Calculated properties

formula; case; method; remark; result
fully H-covered Si(111) (one terminal H per top Si); "O atom (in Cl2HMoO2; bonded to Mo) of reacted MoO2Cl2 (split into Cl2MoO (on H and Si) and O (on Si)), adsorbate coverage of 0.87 per nm²"; r2SCAN+rVV10; other products may be lower; "bond distance R(O–Mo) 1.65 Å; perpendicular height above the outermost heavy atom of the adsorbate-free substrate 2.7 Å"
hydroxylated m-HfO2(-111) slab with 2.3 singly coordinated and 2.3 bridge-bonded OH groups per nm² of surface; O atom (bonded to Mo, and to Hf of the surface) of intact adsorbed MoO2Cl2, adsorbate coverage of 0.76 per nm²; r2SCAN+rVV10; -; "bond distance R(O–Mo) 1.75 Å; O–Hf bond length to the surface 2.17 Å; perpendicular height above the outermost heavy atom of the adsorbate-free substrate 0.4 Å"